First-principles data

Compound & Space group & Functional & Result \\
\hline
triclinic LiOH·4H$_{2}$O & No. 1 & DFT (r2SCAN) & computed band gap 5.38 eV \\
hexagonal Ba$_{2}$NiOsO$_{6}$ & No. 186 & DFT (r2SCAN) & density 7.58 g/cm³; cohesive energy 5.45 eV/atom; states at Fermi level 0.397 per eV per atom \\
FeRhF8 & C2/m & DFT (r2SCAN) & largest atomic moment 4.01 μB; magnetisation 0.00 T; lead of parallel spins over the best other order -37 meV per magnetic atom \\
Ba2TeF2 & I4/mmm & r2SCAN+rVV10 & volume 26.4 Å³/atom \\
tetragonal K$_{4}$NaTe$_{3}$ & No. 87 & hybrid DFT (HSE06) & computed band gap 0.83 eV \\
hexagonal Mn$_{4}$PbSb$_{3}$ & No. 194 & DFT (r2SCAN) & formation energy -0.14 eV/atom \\
tetragonal Ca$_{2}$LaTi$_{2}$N$_{5}$ & No. 139 & DFT (r2SCAN) & formation energy -1.61 eV/atom \\
tetragonal iron(III) vanadate & No. 109 & r2SCAN+U & largest altermagnetic splitting 0.62 eV; mean altermagnetic splitting 0.107 eV; lead of the best altermagnetic order over the best other 26.5 meV per magnetic atom \\